When the 6-manganese tetraphosphide (001) surface (P-terminated, with P and Mn beneath) is calculated with r2SCAN, the mean of the two principal surface stresses (tension positive) is 1.4 N/m.
We ran r2SCAN on P on N's site next to interstitial N in wurtzite GaN (space group P63mc) and found that its (+/0) CTL above the VBM is 1.11 eV and its (0/-) CTL above the VBM is 2.30 eV.
We ran r2SCAN+rVV10 with HSE06 band edges on a silicon dopant on a boron site in BaB$_{2}$Se$_{4}$ (space group Cc, monoclinic) (Wyckoff 4a (0.08, 0.48, 0.91), at the chemical potential limit that most favors the defect) and found that its ΔE$_{f}$(q = +1) with the Fermi energy at the VBM is 0.17 eV.
When a lithium dopant on a cadmium site in wurtzite cadmium sulfide (space group P6$_{3}$mc, hexagonal) (in the growth limit that most favours this defect) is calculated with r2SCAN+rVV10 with HSE06 band edges (remark: further charges may be stable), the formation energy ΔE$_{f}$ with the Fermi level at the center of the bandgap is 0.39 eV.
We ran r2SCAN on the W$_{3}$CoB$_{3}$ (100) surface (space group Cmcm, orthorhombic) (W$_{3}$CoB$_{3}$-terminated, with W$_{3}$CoB$_{3}$ beneath) and found that its W surface-atom displacement along the outward normal, referenced to the slab center is -0.12 Å, its Co surface-atom displacement along the outward normal, referenced to the slab center is -0.03 Å and its B surface-atom displacement along the outward normal, referenced to the slab center is -0.08 Å.
We ran r2SCAN on the barium aluminosilicate (10-10) surface (space group P-3, trigonal) (terminated by half a plane of BaO$_{2}$, with AlSiO beneath, from the bulk band edges) and found that its CBM depth below vacuum is 2.30 eV.
When the tristrontium tungstate (010) surface (space group P2$_{1}$/c, monoclinic) (O-terminated, with O and SrO beneath, from the bulk band edges) is calculated with r2SCAN, the CBM depth below vacuum is 2.54 eV.
When InGaSe$_{3}$ (space group Cmc2$_{1}$, orthorhombic) is calculated with r2SCAN+rVV10, the area-normalized exfoliation energy is 16.4 meV/Å², the E$_{exfol}$/atom is 41 meV/atom, the single-layer ionisation potential is 6.44 eV and the electron affinity (EA) of a single layer is 4.64 eV.
When the AgCdInSe$_{3}$ (010) surface (space group Cm, monoclinic) (AgCdInSe$_{3}$-terminated, with AgCdInSe$_{3}$ beneath) is calculated with r2SCAN+rVV10, the Ag surface-atom displacement along the outward normal, referenced to the slab center is -0.65 Å, the Cd surface-atom displacement along the outward normal, referenced to the slab center is -0.57 Å and the In surface-atom displacement along the outward normal, referenced to the slab center is -0.57 Å.
When the rubidium tetrafluoroaluminate (100) surface (space group P4/mbm, tetragonal) (F-terminated, with RbAlF$_{2}$ beneath) is calculated with r2SCAN, the F surface-atom displacement along the outward normal, referenced to the slab center is -0.05 Å.
When a dilute Ca impurity in mitrofanovite Pt$_{3}$Te$_{4}$ is calculated with r2SCAN+rVV10 (remark: it replaces Te), the solution enthalpy at the solid solubility limit is 1.36 eV and the volume change is 2.3 Å³ per solute atom.
We ran HSE06 on the stannite copper cadmium germanium selenide (101) surface (space group I-42m, tetragonal) (terminated by half a plane of Cd, with Se beneath, from the bulk band edges) and found that its ionization energy is 5.38 eV.